Simulation summary

Formula; Symmetry; Case; Theory; Remark; Result
perfect crystal of bcc Mo; -; pulled normal to (112) at 0 K with the lateral lattice held and no shear, in its smallest cell, which allows no slip; DFT-r2SCAN; not checked against measurements; theoretical tensile strength from the maximum of the normal stress–strain curve 44.3 GPa
Si(100) slab with H surface coverage of 6.8 atoms per square nanometre, built from the bare p(2×2) surface with buckled dimers; -; 1.18 nm² cell; r2SCAN+rVV10; this method missed its lab check on level shifts; "valence band edge of the slab, referenced to the vacuum level -5.22 eV; E_CBM − E_vac of the slab -3.78 eV"
bare W(110); -; "Mo(CO)6 adsorbed on a full inhibitor layer of iodoethane (bound by EtI → C2H4* + I* + ½ H2; 2.7 per nm²), 1.48 nm² cell"; rev-vdW-DF2//r2SCAN+rVV10; not checked against measurements; adsorption energy for molecular (undissociated) adsorption, negative if favourable -0.37 eV
uncovered (111) face of rhodium; -; "surface Rh atom (bonded to 9 Rh, and to S of the adsorbate; 0.1 Å above the adsorbate-free surface's top heavy atom; one of 2 alike) beside intact adsorbed EtSH, coverage 1.01 per nm²"; r2SCAN on r2SCAN+rVV10 geometries; at best metastable, as a reacted form is lower; "ground-state Bader charge of Rh -0.01 e; Bader charge of Rh with the core hole (hole charge included) -0.11 e"
Ir(CH2CHCH2)(CO)(ads) on Ir(111); -; -; optB88-vdW//rev-vdW-DF2; the same calculation in rev-vdW-DF2 missed its lab check; formation energy (reference phases: Ir(s), CH4(g), H2O(g), H2(g)) 3.48 eV
Sn-doped t-ZrO2 (P42/nmc, 25% Sn on cation sites); -; stress-free, one quasi-random Zr24Sn8O64 cell; DFT (LDA); "the same calculation in r2SCAN+rVV10 missed its lab check; linear only in small fields"; "mean static k value at fixed strain 57.2; minimum principal static dielectric constant (clamped, constant strain) 20.2; intermediate principal static dielectric constant at constant strain 71.3; largest eigenvalue of the static dielectric tensor at fixed strain 80.2"
gas-phase dissociation thd⁺ (rearranged) → (CH3)3CCCHC(O)C(CH3)3 + O⁺; -; parent molecule: the neutral radical of the 2,2,6,6-tetramethyl-3,5-heptanedionato ligand; ωB97M-V//ωB97X-D3(BJ); not checked against measurements; D(0 K) 13.15 eV
gaseous SiMe(OMe)3⁺; -; doublet, cation of: trimethoxy(methyl)silane; ωB97X-D3(BJ); -; "min Hirshfeld ρ_spin(OMe) over individual ligands 0.01; maximum Hirshfeld spin on an individual OCH₃ fragment 0.50"
anatase TiO2; #141; Cu substitutional on Ti; DFT-HSE06; this charge state isn't settled; "nearest-neighbour Cu–O distance, charge state -1 1.96 Å; displacement of Cu from the lattice site in charge state -1 0.00 Å; nearest-neighbour Cu–O distance, charge state -2 1.97 Å; displacement of Cu from the lattice site in charge state -2 0.01 Å"
gas-phase dissociative electron attachment e⁻ + SiMe(NEt2) → Si(NEt2)⁻ + CH3; -; -; CCSD(T)//ωB97X-D3(BJ); "not checked against measurements; a ground state's spin is unsure"; 0 K thermochemical limit for the reaction 2.92 eV
bare C54-TiSi2(001); -; "reaction Hf(NMe2)4 → C8H23HfN4* + H* (by C-H scission; Hf(NMe2)4 = tetrakis(dimethylamido)hafnium) at a full inhibitor layer of butanethiol (bound by BuSH → C4H9S* + H*; 5.1 per nm²), less one molecule per cell,, 1.57 nm² cell, gas at 10 Pa"; transition-state theory on rev-vdW-DF2//r2SCAN+rVV10; "not checked against measurements; an unconfirmed saddle; the slab has a lower form; with estimated vibrations"; log10 of the rate constant from the adsorbed state in s⁻¹ at 250 °C -13.6
bare TiN(100); -; HfI4 adsorbed, 1.16 nm² cell, gas at 10 Pa; transition-state theory on optB88-vdW//r2SCAN+rVV10; not checked against measurements; log10 of the equilibrium site occupancy (fraction of sites) by the intact molecule at 250 °C, neglecting reactions 0.0
La,F-codoped polar orthorhombic Hf0.5Zr0.5O2 (Pca2₁) with La on 3.12% of cation sites and F on 1.56% of anion sites; -; stress-free, one quasi-random Zr16Hf15LaO63F cell; DFT-HSE06; -; "mean static k value at fixed strain 23.2; clamped static relative permittivity along a (long axis) 20.0; clamped static relative permittivity along b 25.0; κ along the polar axis c (static, fixed strain) 24.6"
an adlayer of atomic H on Mo/N-terminated β-Mo2N(001); -; 1.08 nm² cell; RPBE//rev-vdW-DF2; "not checked against measurements; at best metastable in rev-vdW-DF2"; "average formation energy per adsorbed species at 16.7 per square nanometre, relative to H2 in the gas phase -0.03 eV; average formation energy per adsorbed species at 20.4 per square nanometre, relative to H2 in the gas phase 0.04 eV; average formation energy per adsorbed species at 22.2 per square nanometre, relative to H2 in the gas phase 0.08 eV; average formation energy per adsorbed species at 23.1 per square nanometre, relative to H2 in the gas phase 0.11 eV"
single Au adatom at an A step (with a square microfacet) of Cu(111); -; -; RPBE; the same calculation in r2SCAN+rVV10 missed its lab check on barriers; "hop barrier on the terrace at the top of the step 0.064 eV; E_a for hopping along the step foot 0.249 eV; E_a for step descent by hopping (initial state at the upper step edge) 0.364 eV; additional step-edge barrier for hopping down, taken as descent saddle energy minus terrace saddle energy 0.210 eV; push-out barrier for step descent, from the upper edge 0.374 eV; excess energy of the exchange-descent transition state over the terrace-diffusion transition state 0.220 eV"
free pair of neutral sodium and antimony atoms; -; lowest electronic state found, spin-unrestricted; scalar-relativistic r2SCAN; -; "expectation value of the total spin-squared operator S² at r = 1.1 Å 0.00; expectation value of the total spin-squared operator S² at r = 1.2 Å 0.00; expectation value of the total spin-squared operator S² at r = 1.3 Å 0.00; expectation value of the total spin-squared operator S² at r = 1.4 Å 0.00; expectation value of the total spin-squared operator S² at r = 1.5 Å 0.00; expectation value of the total spin-squared operator S² at r = 1.6 Å 2.01"